Calculated properties

a free-standing (100) film of 3 cation layers cut from polar orthorhombic (Pca21) ZrO2, polar axis c, bare by HSE06 on r2SCAN+rVV10 geometries (remark: this method missed its lab check; it may have no barrier to the lower form; only metastable; the k-mesh can miss a band edge) -> ionization energy (IE) from the bulk VBM to the higher of the two faces' vacuum levels 8.65 eV, IE from the bulk valence band edge (lower-E_vac face) 8.38 eV
AlN [P63mc], ordered alloy with Bi on 1 of 8 N sites, wurtzite structure, neutral Al8N7Bi cell of symmetry P3m1, in tension along [0001], other stresses relaxed by r2SCAN (remark: on a coarse k-mesh that may miss the band edges) -> Eg at the highest stress reached in r2SCAN (highest filled to lowest empty state, 0 if the impurity supplies carriers) 0.20 eV